Simulation summary

magnesium telluride (space group F-43m, No. 216)
functional: DFT-r2SCAN
relative energy of the rock-salt form: 71 meV per atom

aluminum nitride
functional: r²SCAN+rVV10
relative energy of the rock-salt form: 148 meV per atom

InBi (space group F-43m)
functional: r²SCAN+rVV10
relative energy of the rock-salt form: 60 meV per atom

lithium chloride (space group P63mc, No. 186)
functional: DFT-r2SCAN
relative energy of the rock-salt form: -1 meV per atom